According to DD-r2SCAN, an Ir interstitial defect in monoclinic hafnium dioxide (spin magnetic moments of 0 and 1 μB in charge states +3 and +2, respectively) (remark: a lower electronic state was found; the host also self-traps holes; from an extrapolated curve; such barriers missed their lab check, and real ones can be far lower) has a classical barrier for hole capture at charge state +2 (configuration-coordinate diagram) of 0.02 eV.
According to DD-r2SCAN, a pair made of a Ga-for-Si substitution and the C vacancy in 4H-silicon carbide (Si on h and C on k, m = 1 μB at charge 0, m = 0 μB at charge -1, q = 0 in a metastable configuration) (remark: a lower electronic state was found; such barriers missed their lab check, and real ones can be far lower) has a height of the crossing point above the initial-state minimum in the configuration coordinate diagram, electron capture at q = 0 of 0.03 eV, a Marcus-theory energy barrier to electron capture, initial charge 0 of 0.01 eV and an activation barrier for capture of a hole at charge -1, Marcus model of 1.61 eV.